Ir(111) with 5.9 Cl/nm² on the terrace, etch step *IrCl2 + *Cl → IrCl3(g) (the Ir is an adatom, and takes Cl from the terrace), surface area of 1.02 nm² per cell
functional: RPBE//r2SCAN+rVV10
remark: not checked against measurements
E_act: 0.18 eV
reverse barrier from the adsorbed products: 0.55 eV